Calculated properties

| Compound | Space group | expt. | Functional | ε(0) |
|---|---|---|---|---|
| kyanite (Al2SiO5) | - | static permittivity 7.18 (kyanite, natural mineral) | PBE0 | 8.1 |
| GaZr2NbO8 | #121 | - | DFT-r2SCAN | 33.0 |
| Be2GaO2(BO3) | #74 | - | DFT-r2SCAN | 12.9 |
| Ca3Mn2W2O12 | P1 | - | r2SCAN+U, with HSE06's ε∞ | 25.3 |
| In2Al3As5 | #5 | - | r2SCANh | 11.4 |
| orthorhombic MgGeN2 | Pna21 | - | DFT-r2SCAN | 8.7 |
| NiTa2O6 | #150 | NiTa2O6 (P42/mnm): static permittivity 25 (ceramic, microwave frequency) | r2SCAN+U, with HSE06's ε∞ | 61.4 |
| monoclinic WO3 | #14 | static permittivity 300 | DFT-r2SCAN | 86.8 |
| HgTi2O5 | #2 | - | r2SCANh | 20.3 |
| Cr4Ti5GeO18 | #2 | - | r2SCAN+U, with HSE06's ε∞ | 25.1 |
| Gd3Al5O12 | #230 | - | r2SCAN, with HSE06's ε∞ | 11.5 |
| Ra4Ba2Hf5TiO18 | #38 | - | DFT-r2SCAN | 33.2 |
| LiAl2TaN4 | #31 | - | DFT-r2SCAN | 9.4 |
| Al7O3(PO4)5 | #5 | - | DFT-r2SCAN | 4.8 |
| wurtzite MgTe | P63mc | static permittivity 6.1 (β, wurtzite) | DFT-r2SCAN | 7.3 |
| Bi2Ti2O7 | P31 | Bi2Ti2O7 (Fd-3m): static permittivity 104 | r2SCANh | 98.9 |
| Li2CuTiO4 | C2/m | - | r2SCAN+U, with HSE06's ε∞ | 38.1 |
| BiAsO2S | P21/c | - | r2SCAN+D4 | 22.4 |
| LaAlN2 | #15 | - | DFT-HSE06 | 31.2 |
| Magnéli phase Ti5O9 | - | - | r2SCAN+U, with HSE06's ε∞ | 31.4 |
| Li5Al3B2Te10 | #1 | - | B3LYP | 8.2 |
| NaCaMgAlS4 | Pc | - | DFT-r2SCAN | 7.1 |
| AgAuICl | Cc | - | HSEsol | 6.1 |
| MgGaSiN3 | Cc | - | DFT-r2SCAN | 8.9 |
| Sc3MoO6 | #148 | - | r2SCAN+U, with HSE06's ε∞ | 13.4 |
| Zn(OH)2·H2O | #1 | - | DFT-r2SCAN | 4.9 |
| PbLa2Se4 | #122 | - | HSEsol | 40.2 |
| MnV5O12 | #13 | - | r2SCAN+U, with HSE06's ε∞ | 33.9 |
| CaFe3Ti4O12 | #146 | - | r2SCAN+U, with HSE06's ε∞ | 135.3 |
| Zn3Zr2TiN6 | P31m | - | r2SCANh | 52.4 |
| ScC6As | #186 | - | DFT-r2SCAN | 6.3 |
| Cu2Hg3Ga2S2Cl6 | #2 | - | HSEsol | 7.8 |